single Pt_Al defect 2.9 Å beneath the Al-terminated NiAl(100) surface by RPBE on rescaled rev-vdW-DF2 geometries (remark: the same calculation in rev-vdW-DF2 missed its lab check on pure metals) => segregation energy (from the like site 5.7 Å deep, negative if this site is favored) -0.60 eV
substitutional Ag on a top-layer Si site of the Mo/Si-terminated tetragonal MoSi2(110) surface by BEEF-vdW on rescaled rev-vdW-DF2 geometries (remark: the same calculation in rev-vdW-DF2 missed its lab check on pure metals; reference state: run without spin, though it may be magnetic) => segregation energy (from the like site 4.5 Å deep, negative if this site is favored) -2.67 eV
BAs [F-43m], interstitial He at the coherent twin boundary on (111), a rotation twin, charge 0 by HSE06 on r2SCAN geometries (VASP) (remark: not checked against measurements) => segregation energy (on the lowest site in the fault, negative if bound) -0.414 eV
Os [P63/mmc], Rh on Os's site at the I2 stacking fault on (0001) by PBEsol on r2SCAN geometries (remark: not checked against measurements) => segregation energy (on the site nearest the fault plane, negative if bound) -0.223 eV
H in place of one Si atom 0.6 Å below the Ni-terminated δ-Ni2Si(100) surface, axes b < a < c, H sits at the side of the vacancy, whose formation is included by r2SCAN+rVV10 on rescaled rev-vdW-DF2 geometries (remark: the same calculation in rev-vdW-DF2 missed its lab check on pure metals) => segregation energy (from the like site 3.5 Å deep, negative if this site is favored) 0.19 eV